Simulation summary

(100) O'3-sodium nickel dioxide surface, 5.0 Å thick / GGA-PBEsol / surface energy σ: 0.82 J/m²
(001) B33 NiZr surface, 10.0 Å thick / r²SCAN (remark: doubtful: it includes the strain energy of another functional's geometry) / surface energy σ: 2.04 J/m²
(0001) trititanium aluminide surface (P63/mmc), 9.2 Å thick / GGA-PBE (remark: doubtful: it includes the strain energy of another functional's geometry) / surface energy σ: 1.99 J/m²
(001) TiSi2-type titanium digermanide surface, 8.8 Å thick / revPBE (remark: doubtful: it includes the strain energy of another functional's geometry) / surface energy σ: 1.39 J/m²
(11-20) Al3CuCo surface (P3m1), 6.1 Å thick / DFT-LDA (remark: doubtful: it includes the strain energy of another functional's geometry) / surface energy σ: 1.86 J/m²
(11-20) RbO3Br surface (R3m), 12.3 Å thick / r²SCAN+D3(BJ)-ATM / surface energy σ: 0.29 J/m²
(010) CoFe2 surface (Fmmm), 7.9 Å thick / PET-OMat-S (machine-learned potential) / surface energy σ: 2.39 J/m²
(100) thallium gallium ditelluride surface (I4/mcm), 8.4 Å thick / GGA-PBEsol / surface energy σ: 0.20 J/m²
NaIn (Fd-3m), (001) surface, 3.7 Å film / DFT-LDA (remark: doubtful: it includes the strain energy of another functional's geometry) / surface energy σ: 0.49 J/m²
LaRu2P2 (I4/mmm), (101) surface, 11.4 Å film / GGA-PBEsol (remark: doubtful: it includes the strain energy of another functional's geometry) / surface energy σ: 1.78 J/m²
NiPdGe2 (Pmn21), (010) surface, 11.3 Å film / GGA-PBE / surface energy σ: 1.37 J/m²
(11-20) AlGaNP surface (P3m1), 7.0 Å thick / SCAN (remark: doubtful: it includes the strain energy of another functional's geometry) / surface energy σ: 0.46 J/m²
monoclinic InGaO3 (C2/m), (100) surface, 6.4 Å film / GGA-PBEsol / surface energy σ: 0.48 J/m²
(10-10) wurtzite indium monoarsenide surface, 7.6 Å thick / GGA-PBE / surface energy σ: 0.37 J/m² [measured: InAs (F-43m): surface energy 0.43 J/m² (single crystal, (110) face, indentation)]
In2Ga3PAs4 (R3m), (11-20) surface, 6.1 Å film / GGA-PBEsol / surface energy σ: 0.66 J/m²
(11-20) Ga4InP3As2 surface (R3m), 6.0 Å thick / GGA-PBEsol / surface energy σ: 0.76 J/m²
SrCa3O4 (R-3m), (11-20) surface, 8.6 Å film / rigid-ion Morse (force field) / surface energy σ: 1.32 J/m²
CdHgSeTe (R3m), (11-20) surface, 4.5 Å film / SevenNet-0 (machine-learned potential) / surface energy σ: 0.10 J/m²
(110) rock-salt lithium hydride surface, 8.5 Å thick / r²SCAN / surface energy σ: 0.78 J/m²
(11-20) Cd3SeTe2 surface (P3m1), 8.9 Å thick / GGA-PBE (remark: doubtful: it includes the strain energy of another functional's geometry) / surface energy σ: 0.16 J/m²
hcp Cu (P63/mmc), (0001) surface, 14.9 Å film / PET-OMat-S (machine-learned potential) / surface energy σ: 1.40 J/m² [measured: Cu (Fm-3m): mean surface energy 1.7 J/m² (solid-vapor)]
(001) α-tungsten silicide surface, 11.8 Å thick / DFT-LDA (remark: doubtful: it includes the strain energy of another functional's geometry) / surface energy σ: 2.83 J/m²
(11-20) WTaC surface (P3m1), 7.7 Å thick / GGA-PBEsol / surface energy σ: 3.82 J/m²
schiavinatoite (BNbO4), (110) surface plane, 6.5 Å thick / SevenNet-l3i5 (machine-learned potential) / surface energy σ: 1.33 J/m²